- amorphous HfO2 with 6.7×10¹⁴ OH/cm², reaction SiMe2(nOct)(NMe2) → SiMe2(nOct)* + NMe2* (SiMe2(nOct)(NMe2) = (dimethylamino)dimethyl(octyl)silane), A = 2.39 nm² per cell: rev-vdW-DF2//r2SCAN+rVV10 (remark: not checked against measurements; one patch of a glass that a learned potential made; other bonds change too) reaction energy from the separated reactants to the adsorbed products -0.68 eV